{"compound": "Al2PSb", "space_group": "P-4m2", "system": "neutral Al-on-P antisite, 32-atom cell", "method": "DFT (LDA)", "calculated energy of the lowest unoccupied state relative to the highest occupied state [eV]": 0.000}